First-principles data

Within ωB97X-D3(BJ), the reactant complex of the gas-phase protolysis Rh(Me-amd)(CO)2 + HI → RhI(CO)2 + HMe-amd (singlet; HMe-amd: N,N'-dimethylacetamidine, Me-amd: N,N'-dimethylacetamidinate) is found to have a rhodium–nitrogen distance for the bond that the reaction cleaves of 2.06 Å, a Rh-N Mayer bond order (bond broken by the reaction) of 1.04, a hydrogen–iodine distance for the bond that the reaction cleaves of 1.69 Å, a H-I Mayer bond order (bond broken by the reaction) of 0.78, a rhodium–iodine distance for the bond that the reaction forms of 3.59 Å and a Mayer bond order for the rhodium–iodine bond established in the course of the reaction of 0.17.